Within LAK ΔSCF on r2SCAN geometries, an In atom (neighbours O at 2.06, 2.08, 2.09, 2.23 and 2.24 Å; nearest metal Zn at 3.21 Å; 2.33 Å from the defect) at an O vacancy (charge +2; the missing O was bonded to 2 In, 1 Ga and 1 Zn; nearest metals Ga at 2.3 Å, In at 2.3 Å, In at 2.5 Å, Zn at 2.7 Å and In at 3.6 Å) in amorphous In-Ga-Zn-O (In:Ga:Zn = 4:1:1) (remark: not checked against measurements; a learned potential made the glass; includes a lasting rearrangement of the glass; without the cell's charged background, about 0.2 eV higher per unit of positive charge) is found to have a core-level In 3d binding-energy shift (relative to its element's mean in the defect-free film) of 0.03 eV.
Within DFT-PBEsol, the polar o-phase of ZrO₂ (Pca2₁) (biaxially strained (0%) (111) film, monodomain state, direction 1 the long axis and direction 3 the polar axis, with P measured from fluorite) (remark: not checked against measurements) is found to have a piezoelectric constant e33 of -1.57 C/m², a piezoelectric constant e31 of -1.57 C/m², a piezoelectric constant e32 of -1.81 C/m², a piezoelectric constant e15 of -0.26 C/m² and a piezoelectric constant e24 of 0.78 C/m².
An In atom (bonded to 5 O at 2.04 to 2.39 Å) in amorphous In-Ga-Zn-O (In:Ga:Zn = 1:4:1) (non-defective cell, melt-quench realization 1) was studied in DFT-r2SCAN (remark: such values missed their lab check, which had only other elements; a learned potential made the glass), where its quadrupole coupling C_Q of ¹¹⁵In equals -224 MHz and its field-gradient asymmetry η equals 0.76.
A surface Ru atom (bonded to 9 Ru, and to Cl of the adsorbate; 1.2 Å below the adsorbate-free surface's top heavy atom; one of 3 alike) beside reacted SiMe2Cl2 (split into C2H6ClSi (on O and Ru) and Cl (on Ru)) on Ru(0001), with a quarter layer of O in hcp hollows (2×2) (coverage 0.99 per nm²) was studied in r2SCAN+rVV10 (remark: other products may be lower), where its shortest bond length Ru-Ru equals 2.56 Å, its longest bond length Ru-Ru equals 2.75 Å and its bond length Ru-Cl (to the adsorbate) equals 2.45 Å.
The reaction [C4H9O3P]H* + MoO2Cl2 → [C4H9O3P]MoO2Cl* + HCl at a full inhibitor layer of butylphosphonic acid (bound by BuPO3H2 + H* → PC4H10O3* + H2; 5.1 per nm²) on Si(100) (2×1) reconstructed surface with every dimer atom capped by one H (1.18 nm² surface unit cell, gas-phase pressure of 10 Pa) was studied in transition-state theory on HSE06-D3(BJ)//r2SCAN+rVV10 (remark: not checked against measurements; from a constrained structure, not a true saddle; the products lie above the transition state; with estimated vibrations), where its Arrhenius activation energy of the reaction from the adsorbed state (400 °C) equals 1.50 eV, its log10 of the rate constant of the reaction from the adsorbed state in s⁻¹ (400 °C) equals 1.1 and its log10 of the reaction probability per collision (400 °C) equals -13.8.
The reaction Cl* + H* → HCl(g) (recombinative desorption) at neighbouring atoms of two dimers in one row (Si-Cl and Si-H) on otherwise H-covered Si(001)-2×1, with one Sb atom in the nearest like top site that isn't bonded to the site (no H on Sb, 2.36 nm² cell) was studied in transition-state theory on r2SCAN+rVV10 (remark: this method missed its lab check on barriers; the products lie above the transition state), where its log10 of the rate constant of crossing the barrier in s⁻¹ (400 °C) equals -8.1, its log10 of the rate constant of crossing the barrier in s⁻¹ (600 °C) equals -3.0, its log10 of the rate constant of crossing the barrier in s⁻¹ (800 °C) equals 0.2 and its log10 of the rate constant of crossing the barrier in s⁻¹ (1000 °C) equals 2.4.
Within transition-state theory on optB88-vdW//r2SCAN+rVV10, the reaction [C11H19O2]* + HfCp(NMe2)3 → NMe2* + [C11H19O2]Hf(C5H5)(NMe2)2 (HfCp(NMe2)3 = (cyclopentadienyl)tris(dimethylamido)hafnium) at a full inhibitor layer of 2,2,6,6-tetramethyl-3,5-heptanedione (enol) (bound by Hthd + OH* → C11H19O2* + H2O; 1.4 per nm²) on OH-terminated amorphous SiO₂ (4.1 OH nm⁻²) (1.45 nm² surface unit cell, gas-phase pressure of 10 Pa) (remark: not checked against measurements; from a constrained structure, not a true saddle; one patch of a glass that a learned potential made; the reference layer relaxed to a lower form; the slab has a lower form; with estimated vibrations) is found to have a log10 of the rate constant of the reaction from the adsorbed state in s⁻¹ (250 °C) of -32.0.
the aqueous reaction CH3C(O)OOH + Si(OH)(CH3)(SiH3)2 → CH3COOH + Si(OH)(CH3)(SiH3)(OSiH3) (undissociated molecules at 1 mol/L in pure water, no explicit solvent) was studied in DLPNO-CCSD(T)/CBS//B3LYP-D4 plus ωB97M-V/SMD solvation (remark: checked against only a few measurements), where its Gibbs energy of reaction at 25 °C equals -543.9 kJ/mol.
Lu-doped wurtzite AlN with Lu on 8.33% of cation sites ((0001) film, -1% biaxial strain, one Al₄₄Lu₄N₄₈ SQS) was studied in r2SCAN+rVV10, where its volume per cation site equals 21.33 Å³, its c/a ratio equals 1.614, its mean internal parameter u equals 0.3809 and its mean in-plane stress (positive if tensile) equals -4.5 GPa.
Within HSE06 (relaxed in HSE06), the F-for-O substitution in amorphous In-Ga oxide with 1 In to every 1 Ga (replacing O that was bonded to Ga at 1.89, 1.92 and 2.20 Å and In at 2.16 Å, Fermi energy at the conduction band edge, with respect to ½F₂ and ½O₂) (remark: a learned potential made the glass; not checked against measurements; one site in one model) is found to have a formation energy (charge +1) of -0.84 eV.
Within RPBE, one molybdenum adatom on a 1×1 commensurate platinum overlayer two atomic layers thick on Ir(111) (remark: not checked against measurements; functionals disagree on its spin; the added element's arrangement is assumed) is found to have a hopping diffusion barrier in the easiest direction of 0.153 eV.
Within r2SCAN+rVV10, the etch step (*N)2(*NH)SiF + PF5(g) → (*N)2SiF2···*NH(PF4) (PF5 adding across the Si-N back bond (to *NH)) on β-Si₃N₄(0001) with NH₂ and NH coverages of 6.0 and 6.0 nm⁻² (A_cell = 1.50 nm²) (remark: this method missed its lab check on barriers; a higher saddle may lie on the way; other bonds change too; the saddle covers only a later part of the step) is found to have an activation barrier (from the adsorbed state) of 4.31 eV, a transition-state energy (relative to the separated reactants) of 3.80 eV and an overall barrier (largest rise from any state to a later one) of 4.31 eV.
A Zn atom (neighbours O at 1.90, 1.99, 1.99 and 2.00 Å; nearest metal Ga at 3.15 Å; 2.29 Å from the defect) at interstitial H (charge +1; as a hydroxyl; nearest metals Zn at 2.3 Å, Zn at 2.3 Å, Zn at 2.6 Å, Zn at 2.6 Å and In at 2.8 Å) in InGaZnO₄ in the amorphous state was studied in DFT-r2SCAN (remark: such values missed their lab check; a learned potential made the glass), where its quadrupole coupling C_Q of ⁶⁷Zn equals 27.5 MHz and its field-gradient asymmetry η equals 0.70.
wurtzite GaN with B on 8.33% of the cation sites ((0001) film at -2% biaxial strain, one quasi-random Ga44B4N48 cell, uniform polarization reversal through the layered hexagonal structure) was studied in DFT-r2SCAN, where its spontaneous polarization (half the charge switched along c) equals 145.4 μC/cm².
the reaction H₂SO₄ + In(OH)₂(PH₂)(H₂O) → S(O)₂(OH)(OIn(OH)₂(H₂O)) + PH₃ in aqueous solution (undissociated species, c = 1 mol/L, pure H2O as implicit solvent only) was studied in r2SCAN-D4/SMD//B3LYP-D4 (remark: checked against only a few measurements), where its Gibbs energy of reaction at 25 °C equals -59.1 kJ/mol.
A Si atom (bonded to 4 O at 1.60 to 1.63 Å; 2.5 Å into the amorphous SiO2 from the SiO2/HfO2 interface nearest the channel's upper face) in a stack of HfO2/SiO2 on Si0.75Ge0.25(001) strained to Si was studied in r2SCAN ΔSCF on HSE06 geometries (remark: atoms' shifts narrowly missed their lab check; one small model of the interface; the alloy is an ordered stand-in; the frozen core made Si's shifts 12% too large in test molecules; includes this model's interface dipole), where its core-level Si 2p binding-energy shift (relative to the mean line inside the Si0.75Ge0.25) equals 3.68 eV.
An O atom (neighbours In at 2.12 Å (which has 5 O), In at 2.16 Å (6 O), In at 2.18 Å (5 O), In at 2.24 Å (5 O)) in amorphous In-Zn mixed oxide with a molar In-to-Zn ratio of 2:1 (non-defective cell, melt-quench realization 2) was studied in r2SCAN ΔSCF (remark: not checked against measurements; a learned potential made the glass), where its core-level O 1s binding-energy shift (relative to its element's mean in the defect-free film) equals 0.23 eV.
Within DFT-HSE06, a Cu interstitial defect in C40 MoSi₂ is found to have a distance from the Cu atom to its nearest neighbour, Si (charge +1) of 2.07 Å and a distance from the Cu atom to its nearest neighbour, Si (charge 0) of 2.08 Å.
Ir_Nb at the unstable stacking fault along the 1/2[11̄1] slip path on (110) in Nb [Im3̄m, no. 229] was studied in RPBE on r2SCAN geometries (remark: not checked against measurements), where its segregation energy (on the site nearest the fault plane, negative if bound) equals 0.292 eV and its segregation energy (on the lowest site near the fault, negative if bound) equals 0.026 eV.
Within DFT-r2SCAN, antimony substituting for silicon at the Σ3 (111)[11̄0] symmetric tilt grain boundary in fluorite NiSi₂ (solute coverage of one atom per 0.88 nm²) (remark: not checked against measurements) is found to have a Rice-Wang change in the work of separation per solute atom (negative if embrittling) (solute at its most stable site on either fracture surface) of -0.63 eV, a change in the work of separation per area (solute at its most stable site on either fracture surface) of -0.11 J/m² and a free-surface segregation energy from a substitutional site in bulk NiSi2 (negative if bound) (solute at its most stable site on either fracture surface) of -2.53 eV.
Within ωB97X-D3(BJ), the reactant complex of the gas-phase oxidative addition RhCp + HI → RhHCpI (triplet multiplicity) is found to have a I-H distance (bond that the reaction breaks) of 1.62 Å, a I-H Mayer bond order (bond that the reaction breaks) of 0.94, a Rh-I distance (bond that the reaction forms) of 2.59 Å, a Rh-I Mayer bond order (bond that the reaction forms) of 0.56, a Rh-H distance (bond that the reaction forms) of 3.47 Å and a Rh-H Mayer bond order (bond that the reaction forms) of 0.02.
Within harmonic transition-state theory on r2SCAN+rVV10//rev-vdW-DF2, the surface step MoBr₄* + Zn* → MoBr₃* + ZnBr* on an Mo(110) slab carrying 14.3 preadsorbed Zn atoms per nm² (slab cell with a surface area of 1.12 nm²) (remark: the same calculation in rev-vdW-DF2 missed its lab check on clean surfaces' barriers; the barrier may be too low, as DFT didn't follow the whole path; DFT didn't follow the whole path; may be too fast, as any rise to the separated fragments isn't counted) is found to have a log10 of the forward rate constant in s⁻¹ (200 °C, per site at unit coverages) of 7.7, a log10 of the forward rate constant in s⁻¹ (300 °C, per site at unit coverages) of 8.6 and a log10 of the forward rate constant in s⁻¹ (400 °C, per site at unit coverages) of 9.3.
an MFM capacitor at V = 0 (film: Pca21 Hf₀.₅Zr₀.₅O₂ (001), both electrodes: Mo (110)) (8 cation planes thick, ordered alloy, bcc Mo strained to fit the film, abrupt single-domain model, polarization counted from cubic fluorite, with 1 O added for each outermost cation at its top interface, polarized away from the top interface) was studied in LDA on r2SCAN+rVV10 geometries (remark: the same calculation in HSE06 missed its lab check), where its electron barrier (interface that the polarization points away from) equals 1.58 eV, its electron barrier (interface that the polarization points toward) equals 1.10 eV, its hole barrier (interface that the polarization points away from) equals 2.39 eV and its hole barrier (interface that the polarization points toward) equals 2.87 eV.
Within PBEsol (partly with r2SCAN force constants) + T-matrix and Boltzmann transport, C replacing Ga in zinc-blende GaSb [F4̄3m, no. 216] ([defect] = 1×10²⁰ cm⁻³, q = +1, ignoring scattering from mobile carriers) (remark: the same calculation in r2SCAN missed its lab check on dopants that give free carriers; the defect's scattering is probably a little low; the host's gap nearly or wholly closes in this functional; sensitive to a small gap between the defect's levels) is found to have a reduction of the lattice thermal conductivity at 300 K of 31 % and an added thermal resistivity at 300 K of 15 m K/kW.
Within binary-encounter-Bethe (BEB) theory on Hartree-Fock orbitals with an ωB97M-V threshold, gaseous Co(PF3)2 (name: bis(trifluorophosphine)cobalt) (remark: not checked against measurements; its ionization threshold is unsure; Hartree-Fock's electronic state may differ from DFT's) is found to have a total electron-impact ionization cross section at 8 eV of 0.0837 Å², a total electron-impact ionization cross section at 10 eV of 0.369 Å², a total electron-impact ionization cross section at 12 eV of 0.669 Å², a total electron-impact ionization cross section at 15 eV of 1.16 Å², a total electron-impact ionization cross section at 20 eV of 2.29 Å² and a total electron-impact ionization cross section at 30 eV of 5.92 Å².
A substitutional Hf dopant in fcc Ni was studied in DFT-PBEsol (remark: the same calculation in RPBE missed its lab check), where its relaxation volume equals 8.6 Å³, its slope of the formation energy with tensile biaxial strain in the (111) plane equals -173 meV/% and its slope of the formation energy with tensile strain under uniaxial stress along [100] equals -34 meV/%.
the aqueous cleavage of the Si-Si bond of Si(OH)-Si across the dimer of a nine-atom cage cut from Si(100) and capped with H (a cluster model of silicon) by F⁻ (extra explicit waters: 3, etchant: 1 M, mechanism: associative) was studied in LC-ωPBE-D3(BJ)/SMD//B3LYP-D4 (remark: this method missed its lab check), where its Gibbs energy of the reactant complex relative to the separated reactants (25 °C) equals 21.6 kJ/mol, its Gibbs energy of the first transition state relative to the separated reactants (Si-F forms, 25 °C) equals 79.1 kJ/mol, its Gibbs energy of the first intermediate relative to the separated reactants (adduct, 25 °C) equals 40.1 kJ/mol, its Gibbs energy of the second transition state relative to the separated reactants (Si-Si breaks, 25 °C) equals 58.9 kJ/mol, its Gibbs energy of the second intermediate relative to the separated reactants (with the bond broken and a new group on the center, 25 °C) equals 49.5 kJ/mol and its Gibbs energy of the third transition state relative to the separated reactants (H transfer, 25 °C) equals 56.1 kJ/mol.
Ge-doped Pca21 ZrO₂, 6.25% of cation sites, with (010)-layered dopants occupying adjacent cation planes in sequence (no applied stress or strain, modeled with a Zr₃₀Ge₂O₆₄ cell) was studied in r2SCAN+rVV10, where its effective coordination number of Ge equals 4.8, its mean bond length of Ge equals 1.867 Å, its effective coordination number of Zr equals 6.5, its mean bond length of Zr equals 2.135 Å, its effective coordination number of O equals 3.1 and its mean bond length of O equals 2.109 Å.
Within RPBE on r2SCAN+rVV10 geometries, one Ag atom on free-standing pristine monolayer h-BN, at 6% biaxial tension (remark: the same calculation in r2SCAN+rVV10 missed its lab check) is found to have a binding energy (at its deepest site, against the free atom, positive if bound) of -0.19 eV and an energy relative to the free atom (at the transition state for passing through) of 6.97 eV.
Within r2SCAN+rVV10, a lone tungsten (W) atom on free-standing pristine monolayer 1H-WSe₂, lattice stretched 4% in both in-plane directions (TS for passing through the sheet) (remark: the top is a crossing of two electronic states) is found to have a distance from the sheet's mid-plane of 2.80 Å, a Bader charge of W of 0.67 e, a shortest W-Se distance of 2.49 Å, a shortest W-W distance of 2.77 Å and a deformation energy of the sheet of 0.45 eV.
Within HSE06 on r2SCAN geometries, an In atom (bonded to 5 O and 1 H; to 5 O without the defect; 1.95 Å from the defect) at interstitial H (charge -1; as H on metal; nearest metals Zn at 1.7 Å, In at 2.0 Å, Ga at 2.5 Å, Zn at 3.0 Å and In at 3.1 Å) in amorphous In-Ga-Zn-O (In:Ga:Zn = 4:2:3) (remark: such values missed their lab check, which had only other elements; a learned potential made the glass; usually not the lowest form at this charge; includes a lasting rearrangement of the glass) is found to have a quadrupole coupling C_Q of ¹¹⁵In of 294 MHz.
the He–Rb pair (neutral atoms, isolated) (screened-to-unscreened ratio of the internuclear potential, for the lowest state found) was studied in scalar-relativistic r2SCAN (remark: not checked against measurements), where its screening function (1.3 Å apart) equals 0.0118, its screening function (1.4 Å apart) equals 0.00908, its screening function (1.5 Å apart) equals 0.00692, its screening function (1.6 Å apart) equals 0.00523, its screening function (1.8 Å apart) equals 0.00295 and its screening function (2 Å apart) equals 0.00167.